Calculated properties

We ran r²SCAN on tetragonal LiTlO2 in #141 and found that its strongest IR peak position is 420 cm⁻¹, its maximum IR mode intensity is 1072 km/mol per formula unit, its ΣI_IR/V (all modes) is 62.99 km/mol per Å³, its fraction of the total IR intensity in the strongest line is 36 % and its highest zone-centre vibrational wavenumber excluding the longitudinal-optical (LO) shift is 455 cm⁻¹.
When LiSr2CuH6 in Pm-3m is calculated with r²SCAN, the strongest IR peak position is 508 cm⁻¹, the maximum IR mode intensity is 14073 km/mol per formula unit, the ΣI_IR/V (all modes) is 191.70 km/mol per Å³, the fraction of the total IR intensity in the strongest line is 68 % and the highest zone-centre vibrational wavenumber excluding the longitudinal-optical (LO) shift is 1255 cm⁻¹.
When TaBO4 in I41/a is calculated with r²SCAN, the strongest IR peak position is 787 cm⁻¹, the maximum IR mode intensity is 3524 km/mol per formula unit, the ΣI_IR/V (all modes) is 162.99 km/mol per Å³, the fraction of the total IR intensity in the strongest line is 44 % and the highest zone-centre vibrational wavenumber excluding the longitudinal-optical (LO) shift is 891 cm⁻¹.